First-principles data

1. NbVN₂ (space group P6̄): PET-OMat-S (machine-learned potential) K_0 321 GPa